At the PET-OMat-S (machine-learned potential) level, tetragonal Nb$_8$Ni in I4/mmm shows an elastic stiffness c44 of 30.85 GPa, a highest zone-center phonon frequency of the computed cell of 219.6 cm^-1, a polycrystalline Poisson's ratio ν (Hill average) of 0.400, a longitudinal sound velocity v$_l$ (polycrystalline) of 5.225 km/s, a polycrystalline transverse sound velocity of 2.137 km/s and a θ$_D$^el of 277.1 K.
At the r2SCAN+rVV10 level, lithium incorporated on the titanium sublattice (15-fold site) in D88 Si$_3$Ti$_5$ (1/20 substitution) shows a D(E) averaged from about 0.4 eV below to about 0.4 eV above E$_F$ of 0.620 states/eV per atom.
At the rev-vdW-DF2 level, monoclinic Se$_8$Sn$_2$TiZr in P2 shows a D(E) averaged from about 0.4 eV below to about 0.4 eV above E$_F$ of 0.290 states/eV per atom and a formation energy referenced to the P2/m phases of ZrSn$_3$Se$_8$ and ZrTi$_3$Se$_8$ of 18.43 meV/atom.
According to PBEsol, antimony incorporated on the arsenic sublattice in hexagonal AsLaPd in P6$_3$/mmc (1/8 substitution) has a substitution energy of 0.54 eV.
According to PBEsol, rhombohedral I$_2$RbTl(11$\bar{2}$0) in R3m (slab thickness = 14.7 Å) has an E$_{surf}$ of 0.15 J m⁻².
According to r2SCAN+rVV10+SOC, magnesium incorporated on the sodium sublattice in monoclinic As$_2$Cu$_2$K$_3$Na in Pm (1/4 substitution) (remark: doubtful: it includes the strain energy of another functional's geometry) has a substitution energy of 1.00 eV.
At the revTPSS level, a neutral Br vacancy in Al2S2ClBr in Cm (36-atom cell, from the pure elements) (remark: doubtful: it includes the strain energy of another functional's geometry) shows an E$_f$ of 2.87 eV.
According to PBEsol, a neutral magnesium vacancy defect (next to 8 Au and 6 Mg) in monoclinic Au$_6$GaMg$_5$ in C2/m (24-atom supercell, referenced to the pure elements) (remark: doubtful) has an E$_f$ of 1.72 eV.
At the HSE06 level, a neutral oxygen vacancy defect (4-fold site) in trigonal BaLi$_2$MnO$_8$V$_2$ in P$\bar{3}$ (periodic cell with 42 atoms) shows a calculated largest E$_g$ near the Fermi energy of 2.159 eV, a calculated E$_{LUMO}$ − E$_{HOMO}$ of 2.159 eV, a net magnetic moment of the simulation cell (spin only) of 15 μB and a highest spin magnetic moment among all atomic sites of 4.356 μB.
At the PBEsol level, arsenic incorporated on the sulfur sublattice (site 1 of 3) in hexagonal Ga$_2$S$_3$ in P6$_1$ (1/18 substitution) (remark: doubtful) shows a net magnetic moment of the simulation cell (spin only) of 0.364 μB and a highest spin magnetic moment among all atomic sites of 0.083 μB.
At the PBEsol level, a (110)-oriented slab of CuGaNiRh (~8 Å thick, outermost Cu replaced by Au) shows a ⟨d$_{NN}$⟩ of 2.482 Å, a vertical distance between the top and bottom atoms of 7.021 Å and a d$_{NN}$ between a substituted site and the rest of the film of 2.570 Å.
According to PBEsol, CoPdNi2 in P-6m2 has a calculated band gap E$_g$ of 0.00 eV.
At the HSE06 level, orthorhombic Bi$_2$LaSb$_2$ in Cmcm (remark: doubtful: it includes the strain energy of another functional's geometry) shows an E$_f$ of -0.50 eV/atom.
At the LDA level, CaMgAl4 in F-43m shows a D(E) averaged from about 0.4 eV below to about 0.4 eV above E$_F$ of 0.487 states/eV per atom.
According to HSE06, ErTlSe2 in R-3m has a highest spin magnetic moment among all atomic sites of 3.000 μB.
According to r2SCAN+rVV10, tetragonal AlCa$_2$Ni$_3$Si$_4$ in P$\bar{4}$m2 has a D(E) averaged from about 0.4 eV below to about 0.4 eV above E$_F$ of 0.407 states/eV per atom.